crystal & space group & functional & result \\
\hline
Be$_2$GeP$_4$Sn & I$\bar{4}$ & r2SCAN meta-GGA & calculated minimum direct band gap 1.45 eV \\
Ca3SbN & Pm-3m & HSE06 hybrid DFT & calculated minimum direct band gap 1.09 eV \\
pyrochlore In$_2$O$_7$Pt$_2$ & - & HSE06 hybrid DFT & calculated minimum direct band gap 3.82 eV \\
AlAsSZn & P3m1 & r²SCANh & calculated minimum direct band gap 2.34 eV; ρ 3.89 g cm⁻³ \\